Calculations on a free-standing (101) film of 6 cation layers cut from tetragonal (P42/nmc) ZrO2 (indexed on a 3.6 × 3.6 × 5.2 Å cell, bare, doped with 2 Ga for Zr and 1 O vacancy per 45 Å² cell, dopants in the second cation layer) with LDA on r2SCAN+rVV10 geometries (remark: the same calculation in r2SCAN+rVV10 missed its lab check; the doped film is only metastable with the dopants in the middle) yield a segregation energy from the film's middle (negative if favorable) of -0.280 eV per Ga.